[r2SCAN+rVV10] Ir(111), with a quarter layer of O in fcc hollows (2×2), surface O atom (bonded to Ir, and to C and Mo of the adsorbate; 0.9 Å above the adsorbate-free surface's top heavy atom) beside intact adsorbed Mo(CO)6, coverage 0.98 per nm² (remark: partly dissociated, with a bond stretched by over 18%; at best metastable, as a reacted form is lower; a bond of the surface opens): length of the O–Ir bond = 2.21 Å, length of the O-C bond to the adsorbed species = 1.27 Å, length of the O-Mo bond to the adsorbed species = 2.20 Å